First-principles data

At the DFT-PBEsol level, Rb2CuCl4 (space group Cmce) (+2% biaxial strain in the (001) plane) shows a longest distance from Rb to its first shell of neighbours of 3.572 Å and a strain normal to the (001) plane of -0.891 %.

At the DFT-PBE level, CsRbLi₄Cl₆ (space group C2/m) (+1% equibiaxial strain in (001)) shows a longest distance from Rb to its first shell of neighbours of 4.487 Å and a strain normal to the (001) plane of -0.446 %.

According to DFT-PBEsol, Rb2CaHfSe4 (space group C2/m) (+1.2% uniaxial strain along [100]) has a longest distance from Rb to its first shell of neighbours of 3.425 Å and a mean transverse strain of -0.300 %.

According to DFT-PBEsol, monoclinic rubidium molybdate (ε_[100] = +0.75%, uniaxial) has a longest distance from Rb to its first shell of neighbours of 3.268 Å and a mean transverse strain of -0.229 %.

At the DFT-PBE level, Cs₃RbF₄ (space group Cmmm) (ε_[100] = +1.5%, uniaxial) shows a longest distance from Rb to its first shell of neighbours of 2.972 Å and a mean transverse strain of -0.484 %.

At the DFT-PBE level, Tl₅RbCl₅Br (space group Pmmm) (-2.4% equibiaxial strain in (001)) shows a longest distance from Rb to its first shell of neighbours of 3.346 Å and a strain normal to the (001) plane of 2.367 %.

According to DFT (LDA), RbPbI2Br (space group Pmmm) (at 8 GPa) has a longest distance from Rb to its first shell of neighbours of 3.979 Å and a change in volume of -21.24 %.

At the DFT-PBE level, Rb₄SnO₄ (space group P1̄) (ε_[100] = +1%, uniaxial) shows a longest distance from Rb to its first shell of neighbours of 3.251 Å and a mean transverse strain of -0.297 %.

At the DFT-PBE level, K₃RbSeTe₄ (space group Imm2) (-1% equibiaxial strain in (001)) (remark: doubtful) shows a longest distance from Rb to its first shell of neighbours of 3.765 Å.

According to DFT-PBE, rubidium trisulfide (space group Cmc2₁) has a longest distance from Rb to its first shell of neighbours of 3.836 Å.